{"compound": "ZnHgBa4Cu2O8", "space_group": "I4/mmm", "method": "revTPSS", "remark": "doubtful: it includes the strain energy of another functional's geometry", "mixing energy relative to HgBa2CuO4 and ZnBa2CuO4 in the P4/mmm structure [meV per atom]": 0.986}